When the B_Si-O_N associate in sinoite (Si₂N₂O) (charge -1, spin 1/2, about C1 symmetry, nucleus: N with 1 B at 1.54 Å and 2 Si at 1.69 to 1.71 Å, 1.54 Å from the atom with the most spin) is calculated with HSE06 hybrid DFT (remark: this charge is never the stable one), the principal component of A(¹⁴N) with the smallest absolute value is 48.8 MHz, the intermediate-magnitude principal value of the ¹⁴N hyperfine tensor is 49.3 MHz, the ¹⁴N HFC tensor principal value of greatest magnitude is 55.9 MHz and the core contribution to A_iso(¹⁴N) is -0.51 MHz.
When the Li_Al-S_N associate in AlN (charge +2, spin 3/2, about C3v symmetry, nucleus: N with 4 Al at 1.85 to 1.90 Å, 2.95 Å from the atom with the most spin, mean of 6 alike) is calculated with HSE06 hybrid DFT (remark: the ground state is unsure), the principal component of A(¹⁴N) with the smallest absolute value is -0.07 MHz, the intermediate-magnitude principal value of the ¹⁴N hyperfine tensor is -0.11 MHz, the ¹⁴N HFC tensor principal value of greatest magnitude is 1.15 MHz and the core contribution to A_iso(¹⁴N) is -0.35 MHz.
When the B_N defect in h-BN (at the measured lattice, charge +1, spin 1/2, about C1 symmetry, nucleus: N with 3 B at 1.44 to 1.47 Å, 2.56 Å from the atom with the most spin) is calculated with HSE06 hybrid DFT (remark: the state is in doubt), the principal component of A(¹⁴N) with the smallest absolute value is 10.8 MHz, the intermediate-magnitude principal value of the ¹⁴N hyperfine tensor is 11.1 MHz, the ¹⁴N HFC tensor principal value of greatest magnitude is 21.6 MHz and the core contribution to A_iso(¹⁴N) is -2.95 MHz.
When the Mg_Si-Ti_Si associate in beta-Si₃N₄ (charge -1, spin 1/2, about C1 symmetry, nucleus: N with 3 Si at 1.73 to 1.77 Å, 2.85 Å from the atom with the most spin) is calculated with HSE06 hybrid DFT, the principal component of A(¹⁴N) with the smallest absolute value is 1.08 MHz, the intermediate-magnitude principal value of the ¹⁴N hyperfine tensor is 1.09 MHz, the ¹⁴N HFC tensor principal value of greatest magnitude is 15.2 MHz and the core contribution to A_iso(¹⁴N) is -4.54 MHz.
When N on O's site next to Y on Ge's site in α-quartz GeO2 (P3121) (charge +1, spin 1/2, about C1 symmetry, nucleus: N with 1 O at 1.33 Å, 1 Ge at 1.89 Å and 1 Y at 2.37 Å, part of the defect and with the most spin) is calculated with HSE06 hybrid DFT (remark: a lower, rearranged state exists), the principal component of A(¹⁴N) with the smallest absolute value is -5.57 MHz, the intermediate-magnitude principal value of the ¹⁴N hyperfine tensor is -8.31 MHz, the ¹⁴N HFC tensor principal value of greatest magnitude is 99.8 MHz and the core contribution to A_iso(¹⁴N) is -35.4 MHz.
When Al on La's site next to N on O's site in hexagonal La2O3 (P-3m1) (charge +2, spin 1/2, on the O site with 4 La at a mean 2.39 Å, about C1 symmetry, nucleus: N with 1 O at 1.37 Å, 1 Al at 1.94 Å and 2 La at 2.65 to 2.88 Å, part of the defect and with the most spin) is calculated with HSE06 hybrid DFT, the principal component of A(¹⁴N) with the smallest absolute value is -6.05 MHz, the intermediate-magnitude principal value of the ¹⁴N hyperfine tensor is -8.49 MHz, the ¹⁴N HFC tensor principal value of greatest magnitude is 95.3 MHz and the core contribution to A_iso(¹⁴N) is -33.9 MHz.
We ran HSE06 hybrid DFT on Ca on Ga's site next to Fe on Ga's site in wurtzite GaN (P63mc) (charge 0, spin 2, about Cs symmetry, nucleus: N with 1 Fe at 1.82 Å, 2 Ga at 1.96 Å and 1 Ca at 2.28 Å, 1.82 Å from the atom with the most spin) and found that its principal component of A(¹⁴N) with the smallest absolute value is 5.23 MHz, its intermediate-magnitude principal value of the ¹⁴N hyperfine tensor is -6.04 MHz, its ¹⁴N HFC tensor principal value of greatest magnitude is 8.46 MHz and its core contribution to A_iso(¹⁴N) is 1.68 MHz.